Simulation summary

- the aqueous cleavage of the Si-H bond of Si(SiH3)(OH)2-H (a cluster model of silicon) by OH⁻ with N(CH3)4⁺, 3 further explicit waters, etchant at 1 mol/L, its parts already together, associative path: ωB97M-V/SMD//B3LYP-D4 (remark: this method missed its lab check; no saddle was found, so a constrained structure stands in for it) electronic energy of the first saddle point (Si–O bond formation) measured from the separated reactants -50.6 kJ/mol
- the aqueous oxidation of the Ge-Si bond of Ge(SiH3)(OH)F-SiH3 (a cluster model of SiGe) by H2O2, 3 further explicit waters, etchant at 1 mol/L, multistep oxidation: ωB97M-V/SMD//B3LYP-D4 (remark: this method missed its lab check; no saddle was found, so a constrained structure stands in for it) electronic energy of the first saddle point (Si–O bond making with 2 H transfers) relative to the separated-reactant asymptote 24.8 kJ/mol